DFT results

* Ba2 Bi1 S4 Tl1 [Cmmm]: r²SCAN+rVV10 electron effective mass 0.25 mₑ